Simulation summary

TiRuRhAl (#216), -1.2% (110) biaxial strain; PBEsol; near-Fermi-level density of states (DOS, window half-width ≈ 0.2 eV) 0.064 states/eV per atom; strain energy per atom 5.620 meV/atom; ⟨σ$_∥$⟩ (tension positive) -5.576 GPa
PdAuSb$_2$ (#164), at a pressure of 2 GPa; r2SCAN; near-Fermi-level density of states (DOS, window half-width ≈ 0.2 eV) 0.389 states/eV per atom; avg. Fermi velocity v$_F$ 8.048 10⁵ m/s; G$_H$ 20.07 GPa; Young's modulus E in the Hill approximation 56.78 GPa; C$_{11}$ 137.0 GPa; C$_{12}$ 111.8 GPa
Zn$_3$PdGa$_2$Al$_3$ (#189); HSE06 (remark: doubtful); near-Fermi-level density of states (DOS, window half-width ≈ 0.2 eV) 0.288 states/eV per atom
Co1 Ni1 Pt1 Si3 (Pmm2, no. 25), (100) in-plane biaxial strain of +1%; r2SCAN; near-Fermi-level density of states (DOS, window half-width ≈ 0.2 eV) 0.522 states/eV per atom; strain energy per atom 0.702 meV/atom; ⟨σ$_∥$⟩ (tension positive) 0.744 GPa